Computed values

1. Ti3C (P-6m2), (10-13) surface: DFT-PBEsol surface energy 2.44 J/m2
2. EuZrSi2O7(1 0 0) surface (C2, #5): DFT-r2SCAN surface energy 1.49 J/m2
3. TiSn2O6 (P42/mnm), (110) surface: DFT-r2SCAN surface energy 1.04 J/m2
4. Pt2Ga(2 1 0) surface (Fm-3m, #225): DFT-r2SCAN surface energy 1.49 J/m2
5. Ba3SrGe2(0 1 1) surface (P2_1/m, #11): DFT-PBEsol surface energy 0.54 J/m2
6. GdRh3(01-15) surface (R-3m, #166): DFT-r2SCAN surface energy 1.92 J/m2
7. Ca2In2O5(1 0 0) surface (Pnma, #62): DFT-r2SCAN surface energy 1.37 J/m2
8. TaS3 (P21/m), (10-3) surface: r2SCAN+rVV10 surface energy 0.27 J/m2
9. Sr2CaAlO4F(0 1 0) surface (Ima2, #46): DFT-r2SCAN surface energy 1.11 J/m2
10. RhPt4 (I4/m), (100) surface: DFT-r2SCAN surface energy 2.14 J/m2
11. La3Tm2Ru2 (C2/c), (110) surface: DFT-r2SCAN surface energy 0.93 J/m2
12. MgV4O8 (Imm2), (110) surface: DFT-r2SCAN surface energy 0.80 J/m2
13. LiAg2VO4(2 1 3) surface (I-42m, #121): DFT-r2SCAN surface energy 0.62 J/m2
14. Pd2CuAg (P4/mmm), (102) surface: r2SCAN+rVV10 surface energy 1.68 J/m2
15. Li3Ta8Ir8Al3Sn5(11-20) surface (R3m, #160): DFT-r2SCAN surface energy 2.32 J/m2
16. Lu2Pd(1 0 7) surface (I4/mmm, #139): r2SCAN+rVV10 surface energy 1.30 J/m2
17. Cs8PdI6(3 1 4) surface (P4/mmm, #123): r2SCAN+rVV10 surface energy 0.21 J/m2
18. Ga3Te2S(0 0 1) surface (Cmcm, #63): r2SCAN+rVV10 surface energy 0.12 J/m2
19. Al19VTe10S20(0 1 0) surface (P1, #1): r2SCAN+rVV10 (remark: may be polar) surface energy 0.71 J/m2
20. TbS2(1 0 0) surface (P2_1/c, #14): DFT-r2SCAN surface energy 0.64 J/m2
21. Rb2CdO2 (I4/mmm), (110) surface: DFT-r2SCAN surface energy 0.19 J/m2
22. Ni4ZnGa6Ge2 (R-3m), (01-15) surface, no spin: DFT-r2SCAN surface energy 1.00 J/m2
23. Ti3Ga2N2(10-17) surface (R-3m, #166): DFT-r2SCAN surface energy 1.18 J/m2
24. CuMgInTe3(2 0 1) surface (Cm, #8): r2SCAN+rVV10 (remark: may be polar) surface energy 0.50 J/m2
25. Ca3Pt2(0 0 1) surface (P4/mbm, #127): DFT-r2SCAN surface energy 0.91 J/m2
26. YBiO4(0 1 0) surface (P2/c, #13): DFT-r2SCAN surface energy 1.03 J/m2
27. BaSrScGaSnO3(1 0 2) surface (P4/nmm, #129): DFT-r2SCAN surface energy 0.64 J/m2
28. Ti3VC3N (R3m), (01-18) surface: DFT-r2SCAN surface energy 1.58 J/m2
29. InGaS2(0 1 1) surface (Pmn2_1, #31): r2SCAN+rVV10 surface energy 0.64 J/m2
30. B4AsP3(1 1 0) surface (I-42m, #121): DFT-r2SCAN surface energy 1.95 J/m2
31. omeiite (OsAs2), (0 0 1)-oriented surface: DFT-r2SCAN surface energy 1.74 J/m2
32. BeGeB2N4(1 0 3) surface (I-4, #82): DFT-r2SCAN (remark: may be polar) surface energy 2.83 J/m2